Simulation summary

PET-OMAD-S (machine-learned potential) predicts that the (11-20) surface of wurtzite CuCl (P63mc) (7.5 Å film) has a surface energy γ of 0.04 J m⁻².
PET-OMat-S (machine-learned potential) predicts that a (010)-oriented surface of TaW$_{3}$ (Cmmm, orthorhombic) (4.5 Å slab) has a surface energy γ of 2.88 J m⁻².
DFT-PBEsol predicts that a (010)-oriented surface of Nb$_{2}$Cr$_{2}$CN (P2$_{1}$/m, monoclinic) (9.1 Å slab) (remark: doubtful: a missing or small moment may come from starting with too little spin, or none) has a surface energy γ of 3.34 J m⁻².
RPBE gives a (001)-oriented surface of BaS$_{2}$ (barium disulfide) (Cmcm, orthorhombic) (9.0 Å slab) (remark: doubtful: it includes the strain energy of another functional's geometry) a surface energy γ of 0.25 J m⁻².
PET-MAD-S 1.6 (machine-learned potential) predicts that a (110)-oriented surface of chalcopyrite copper thiogallate (7.6 Å slab) has a surface energy γ of 0.55 J m⁻².
EAM (force field) gives a (001)-oriented surface of NiAl$_{5}$ (P2/m, monoclinic) (6.5 Å slab) a surface energy γ of 1.02 J m⁻².
Measurements on Ta (Im-3m) find a mean surface energy of 2.5 J/m² (solid-vapor, at the melting point). DFT-PBE gives the (111) surface of Ta (Im-3m) (5.7 Å film) (remark: doubtful: it includes the strain energy of another functional's geometry) a surface energy γ of 2.74 J m⁻².
r²SCAN+D3(BJ) predicts that the (11-20) surface of In2Ga3As5 (R3m) (4.1 Å film) (remark: doubtful: it includes the strain energy of another functional's geometry) has a surface energy γ of 0.60 J m⁻².
revPBE predicts that a (11$\bar{2}$0)-oriented surface of Ge$_{3}$C (P$\bar{6}$m2, hexagonal) (9.1 Å slab) (remark: doubtful: it includes the strain energy of another functional's geometry) has a surface energy γ of -0.30 J m⁻².
DFT-PBE predicts that the (010) surface of CoNiB2 (Amm2) (8.6 Å film) (remark: doubtful: it includes the strain energy of another functional's geometry) has a surface energy γ of 2.81 J m⁻².
SevenNet-l3i5 (machine-learned potential) predicts that the (010) surface of HfNb2TiC4 (C2/m) (6.3 Å film) has a surface energy γ of 2.79 J m⁻².
DFT-PBEsol gives a (111)-oriented surface of TeS$_{3}$ (Im$\bar{3}$m, cubic) (9.6 Å slab) (remark: doubtful: it includes the strain energy of another functional's geometry) a surface energy γ of 0.46 J m⁻².
PET-OMat-S (machine-learned potential) predicts that a (100)-oriented surface of TiCrO$_{4}$ (Cmmm, orthorhombic) (9.6 Å slab) has a surface energy γ of 0.75 J m⁻².
DFT-PBEsol gives a (100)-oriented surface of delta-TaNi$_{3}$ (6.4 Å slab) (remark: doubtful: it includes the strain energy of another functional's geometry) a surface energy γ of 2.78 J m⁻².
PET-OMAD-S (machine-learned potential) gives a (111)-oriented surface of α′-Ag$_{3}$In (7.3 Å slab) a surface energy γ of 0.80 J m⁻².
rev-vdW-DF2 predicts that the (110) surface of Mg2ZnPd (Fm-3m) (4.6 Å film) (remark: doubtful: it includes the strain energy of another functional's geometry) has a surface energy γ of 0.96 J m⁻².